First-principles data

Crystal, Space group, System, Functional, Remark, Result, measured
Fe2Pd5Pt2(010) slab, "C2/m, #12", 7.6-Å-thick slab, r²SCAN, -, mean density of states in a window of roughly ±0.2 eV centred on E_F 0.729 states/eV per atom; spin polarisation in the vicinity of the Fermi level -35.47 %; largest atomic spin magnetic moment 3.579 Bohr magnetons, -
AlGa2La4(10-11) slab, "R-3m, #166", 13.3-Å-thick slab, GGA-PBEsol, -, work function 2.83 eV, -
CsF3Na2, "Immm, #71", -, GGA-PBEsol, doubtful, reciprocal of the direction-averaged inverse hole effective mass 2.393 m0, -
SiSn, I-4, "As substituting for Si (next to 4 Si), 1 in 15", GGA-PBEsol, -, substitution energy 0.68 eV, -
AuCrTe2(11-20) slab, "R-3m, #166", 3.9-Å-thick slab, PBEsol+SOC, doubtful: it includes the strain energy of another functional's geometry, surface energy per unit area 0.41 J/m², -
Ga4MgSr, "P-6m2, #187", -, r²SCAN, -, E_f -0.38 eV/atom, -
Hg2S2Te3Zn3(100) slab, "Imm2, #44", 8.4-Å-thick slab, HSE, -, conduction band minimum below the vacuum level 4.02 eV, -
ordered Sc0.6Ga0.4N(010) slab, "Immm, #71", 4.4-Å-thick slab, HSE, -, ⟨d_NN⟩ 2.112 angstrom; film thickness t from the outermost nuclear positions 2.658 angstrom; minimum nearest-neighbour distance 2.081 angstrom, -
Hg3MgTe5Zn(11-20) slab, "R3m, #160", 9.1-Å-thick slab, r²SCAN, -, calculated VBM–CBM gap 1.40 eV, -
PdIn, Pm-3m, -, rVV10, -, calculated VBM–CBM gap 0.00 eV, "band gap = 0 eV (B2, a metal, no gap)"
Al8Ir2W(001) slab, "Immm, #71", 11.0-Å-thick slab, r2SCAN+SOC, -, work function 4.79 eV, -
AsRhS(110) slab, "P213, #198", 8.1-Å-thick slab, HSEsol, -, ionisation energy 4.74 eV, -
Cd2S3TeZn2(11-20) slab, "R3m, #160", 8.1-Å-thick slab, GGA-PBEsol, -, surface energy per unit area 0.21 J/m², -
AuCu2Sn3(11-20) slab, "R-3, #148", 7.3-Å-thick slab, GGA-PBEsol, -, mean density of states in a window of roughly ±0.2 eV centred on E_F 0.498 states/eV per atom, -
Ca2Ru2O7, Imma, "Co substituting for Ru (site 1 of 2), 1 in 8", BEEF-vdW, doubtful, mean density of states in a window of roughly ±0.4 eV centred on E_F 0.513 states/eV per atom; spin polarisation in the vicinity of the Fermi level -10.65 %; net magnetic moment of the simulation cell (spin only) 1.645 Bohr magnetons; largest atomic spin magnetic moment 1.601 Bohr magnetons, -
BaPd2Sb2, P4/nmm, "(100) surface, 7.1 Å film", HSE, doubtful: it includes the strain energy of another functional's geometry, surface energy per unit area 0.72 J/m², -
monoclinic CaGe2O5, -, "sodium replacing calcium, 1-in-4 replacement", r²SCAN, -, calculated widest DOS gap near the Fermi level E_F 2.814 eV; calculated electronic gap between occupied and empty levels 0.422 eV, -
Si2Te, -, "neutral silicon-on-tellurium antisite in a sheet, periodic cell with 24 atoms", r²SCAN, doubtful, work function 4.20 eV, -
C4S2Sc8SeTe, "Imm2, #44", -, GGA-PBEsol, -, E_f -1.24 eV/atom, -
Ir2MnV, "P4/mmm, #123", "neutral manganese vacancy, 32-atom supercell, elemental reference states", r2SCAN+rVV10, doubtful: it includes the strain energy of another functional's geometry, formation energy E_f 3.20 eV, -
Ga2GeN2SiSr4, "Pm, #6", -, GGA-PBEsol, -, mean atomic volume 22.6 A^3/atom, -
LaFeIrSi2, I-4m2, "(100) surface, 12.2 Å film", r2SCAN+rVV10, doubtful, mean density of states in a window of roughly ±0.2 eV centred on E_F 0.487 states/eV per atom; spin polarisation in the vicinity of the Fermi level -0.02 %; largest atomic spin magnetic moment 2.536 Bohr magnetons, -
RhSc2Zn(110) slab, "Fm-3m, #225", 9.2-Å-thick slab, optB86b-vdW, -, mean density of states in a window of roughly ±0.2 eV centred on E_F 0.895 states/eV per atom, -
In3Bi3S8, R-3m, -, r²SCAN, -, E_f -0.48 eV/atom, -